DFT results

We ran DFT-r2SCAN on the (110) face of Zr2NbPd (P4/mmm, No. 123) (9.5 Å thick film) and found that its mean distance to the nearest neighbour is 2.800 Å, its distance between the film's outermost nuclei is 7.264 Å and its shortest distance between two atoms is 2.769 Å.
When Sn substituting for Ca in CaMnF6 (R-3) (1 in 4) is calculated with DFT-PBEsol, the net spin moment of the cell is 14 μB and the largest spin moment on one atom is 3.009 μB.
When the (11-20) face of RhPd (P3m1, No. 156) (5.4 Å thick film) is calculated with rev-vdW-DF2, the calculated band gap is 0.00 eV.
We ran rev-vdW-DF2 on a sheet of SnTeS4 and found that its electron affinity is 5.36 eV.
We ran HISS on the (11-20) face of Co5Pd3 (P3m1, No. 156) (5.2 Å thick film) and found that its calculated band gap is 0.00 eV.
We ran DFT-r2SCAN on Ta6CrRu (I4/mmm, No. 139) and found that its volume is 16.6 Å³/atom.
When Rb2LiRhBr6 (P-3m1, No. 164) is calculated with DFT-HSE06, the calculated smallest direct gap is 3.104 eV.
We ran DFT-HSE06 on Sn_Bi^0 in Au2In2SnBi (R3m, No. 160) (24-atom host supercell) and found that its density of states within about 0.4 eV of the Fermi level is 0.330 states/eV per atom.
We ran DFT-r2SCAN on the (100) surface of BaAuZn2Si (I4mm) (6.6 Å film) and found that its density of states within about 0.2 eV of the Fermi level is 0.486 states/eV per atom.
When a neutral Ge-on-Ti antisite (14-fold site) in Ti5Ge3 (Fmmm) (32-atom cell, Ti-rich) is calculated with DFT-HSE06 (remark: doubtful: it includes the strain energy of another functional's geometry), the formation energy is 3.87 eV.
When MnFeNiGa (F-43m, No. 216) is calculated with PET-OMat-S (machine-learned potential), the volume is 11.9 Å³/atom.
We ran DFT-PBEsol on In2Al2GaP3S3 (Pmm2, No. 25) and found that its volume is 22.8 Å³/atom.
We ran DFT (LDA) on V_S^0 (site 1 of 6) in NbWS3Se (P3m1, No. 156) (48-atom cell, μi = μi(pure element)) (remark: doubtful: it includes the strain energy of another functional's geometry) and found that its formation energy is 4.29 eV.
We ran DFT-PBEsol on the (10-10) face of Sc3Ir2In3 (P-62m, No. 189) (19.2 Å thick film) and found that its work function is 3.55 eV.
We ran HSEsol on Au_Pt (site 2 of 3) in TaRh6Pt5 (Cmmm, No. 65) (1/15 substitution) and found that its density of states within about 0.4 eV of the Fermi level is 0.746 states/eV per atom.
When Be substituting for Si (site 2 of 2) in FeSi2 (Cmce) (1 in 16) is calculated with DFT-r2SCAN, the net spin moment of the cell is 1.969 μB and the largest spin moment on one atom is 1.257 μB.
We ran HSE12s on the (11-20) face of RbNbCl6 (R-3m, No. 166) (9.6 Å thick film) and found that its calculated band gap is 3.52 eV.
We ran DFT-PBEsol on cubic double perovskite Sr2CrNbO6 (remark: not the ground state) and found that its formation energy is -2.87 eV/atom.
We ran rVV10 on ordered HfSe0.5Te1.5 (Pm, No. 6) and found that its density of states within about 0.2 eV of the Fermi level is 0.194 states/eV per atom, its shear modulus (Hill average) is 19.20 GPa, its Young's modulus (Hill average) is 47.18 GPa and its Poisson's ratio (Hill average) is 0.229.
When Y2NbIr3 (P63/mmc, No. 194) is calculated with DFT-PBEsol, the density of states within about 0.4 eV of the Fermi level is 0.682 states/eV per atom.
When ordered GaP0.875As0.125 (Cm, No. 8) is calculated with DFT-PBEsol (remark: doubtful: it relaxed to a cell whose proportions differ from the given one's by over 8%), the calculated widest gap near the Fermi level is 1.373 eV and the calculated gap between filled and empty levels is 1.373 eV.
We ran DFT-PBEsol on V_Cr^0 in CrAu5 (Cmmm, No. 65) (in the gold-rich limit, using a cell of 24 atoms) and found that its formation energy is 0.50 eV.
We ran PBEsol+DMFT on the (100) face of Fe3Pt4Ni2 (C2/m, No. 12) (7.8 Å thick film) and found that its largest lasting moment of a d shell in the paramagnet is 2.904 μB and its largest instantaneous moment of a d shell is 3.019 μB.
We ran DFT-PBEsol on the (010) face of Pd3NiZn2 (Cmmm, No. 65) (6.3 Å thick film) and found that its work function is 4.91 eV.
When the (101) face of Y5Sc4Rh4 (I4/m, No. 87) (3.9 Å thick film) is calculated with DFT-r2SCAN, the mean distance to the nearest neighbour is 2.613 Å, the distance between the film's outermost nuclei is 2.842 Å and the shortest distance between two atoms is 2.418 Å.
When V_In^0 (site 1 of 2) in ordered In0.75Ga0.25N (P-4m2, No. 115) (32-atom host supercell) is calculated with DFT-HSE06, the calculated widest gap near the Fermi level is 0.739 eV, the calculated gap between filled and empty levels is 0.739 eV, the net spin moment of the cell is 3 μB and the largest spin moment on one atom is 0.743 μB.
When the (110) surface of Y4Au3Zn (P4/mmm) (7.5 Å film) is calculated with HSE12s, the work function is 3.40 eV.
When the (101) face of La6Sn3O2 (I4/mmm, No. 139) (9.5 Å thick film) is calculated with WC, the calculated band gap is 0.00 eV.
When Ba2Zr3O8 (C2/m) is calculated with DFT-HSE06, the formation energy is -3.40 eV/atom.
When Ir_Si in cubic perovskite strontium metasilicate (dopant: Ir, 25%) is calculated with DFT-PBEsol, the net spin moment of the cell is 1 μB and the largest spin moment on one atom is 0.421 μB.
We ran DFT-r2SCAN on Ti3Ir2In3 (P-62m, No. 189) and found that its density of states within about 0.4 eV of the Fermi level is 0.440 states/eV per atom.
We ran DFT-r2SCAN on a neutral Y vacancy (site 2 of 2) in Y3AgGa12 (P4/mmm) (32-atom cell, from the pure elements) and found that its formation energy is 2.83 eV.